P63/mmc Co(0001) on Pnma SrCO3(100)
functional: r²SCAN+rVV10
remark: this method failed a lab check: work of separation
work of separation: 0.83 J/m²

LaS/β-Ga2O3(100) metal-semiconductor junction
functional: r²SCAN with HSE06 band edges
remark: this method failed its lab check
electron barrier: 0.14 eV
hole barrier: 4.05 eV

LaScO3/AgTa0.25Sb0.75O3 on KTaO3(001)
functional: a dielectric-dependent hybrid+SOC
remark: this method failed a lab check: barrier for electrons
electron barrier from the first layer into the second: -3.803 eV

amorphous Al2O3/Sn3Tl interface
functional: r²SCAN with HSE06 band edges
remark: a learned potential made the glass; doubtful
hole barrier: 4.173 eV

amorphous Ba0.6Al0.4O1.2 on 4H-SiC
functional: dielectric-dependent PBE0
remark: a learned potential made the glass
calculated insulator gap: 5.357 eV

cubic Hg3S2Cl2(100) grown on tetragonal GeO2(100)
functional: r²SCAN+rVV10 with HSE06 band edges
valence offset (film less substrate): 1.40 eV
conduction offset (film less substrate): 0.73 eV

film of hexagonal MoS2(0001) on rhombohedral NaScO2(0001)
functional: r²SCAN+rVV10
work of separation: 0.41 J/m²
shortest distance across: 3.03 Å
interface dipole: 2.43 eV

film of β-W(111) on trigonal Pr2O2Se(0001)
functional: r²SCAN+rVV10
shortest distance across: 1.99 Å
interface dipole: 1.64 eV

orthorhombic BaTiO3(100) grown on tetragonal HgCdTe2(001) [zincblende (100)]
functional: r²SCAN+rVV10 with HSE06 band edges
valence offset (film less substrate): -2.18 eV
conduction offset (film less substrate): 0.90 eV

LaH2/Ge(100) metal-semiconductor junction
functional: r2SCAN meta-GGA
interface energy: -0.18 J/m²

Ru(0001) on Si2N2O(010)
functional: r²SCAN+rVV10 with HSE06 band edges
electron barrier: 4.23 eV

film of X1-La2SiO5(10-1) on hexagonal MoTe2(0001)
functional: r²SCAN+rVV10
work of separation: 0.37 J/m²
shortest distance across: 3.07 Å
interface dipole: -0.02 eV

film of trigonal Ta2C(01-11) on tetragonal Si3Ge(112) [diamond structure (110)]
functional: r²SCAN+rVV10
shortest distance across: 2.47 Å
interface dipole: -0.32 eV

P42/nmc HfO2(001) on P-6m2 WC(10-10)
functional: r²SCAN+rVV10
remark: an idealized interface; this method failed its lab check
inverse interface capacitance with frozen ions: -0.5 m²/F
added equivalent oxide thickness with frozen ions: -0.2 Å

cubic ZrN(100)/cubic LaP(100) Schottky contact
functional: r²SCAN+rVV10 with HSE06 band edges
remark: this method failed a lab check: a barrier's change between two metals on one substrate
electron barrier: -0.47 eV
hole barrier: 0.54 eV

cubic RuAl(100)/tetragonal AgIn5Se8(001) Schottky contact
functional: r²SCAN+rVV10 with HSE06 band edges
remark: this method failed a lab check: a barrier's change between two metals on one substrate
electron barrier: 0.25 eV
hole barrier: 0.93 eV